Calculated properties

Crystal	Space group	Method	Electron density of states mass [m_e]	Effective density of conduction states at 300 K [per cm³]	Distance to the next conduction band [eV]	Hole mass [m_e]	Hole density of states mass [m_e]	Effective density of valence states at 300 K [per cm³]
monoclinic Ra₂LaPaO₆	No. 12	DFT-r2SCAN	25	3.1e+21	0.43	1.3	1.4	4.3e+19